Computed values

Si0.5Ge0.5(100)-(2×1) with H-capped dimers (one H per dimer atom) and adsorbed HfBr4, coverage 0.82 per nm², intact by r²SCAN+rVV10 (remark: one random arrangement of the alloy) → E_def(surface) 0.04 eV, adsorbate contribution to the deformation energy 0.14 eV, ΔE_int of the deformed adsorbate and slab -0.71 eV, non-local dispersion part of the adsorption energy -0.39 eV, change in zero-point energy upon adsorption 0.01 eV, top harmonic vibrational wavenumber of the adsorbate 265 cm^-1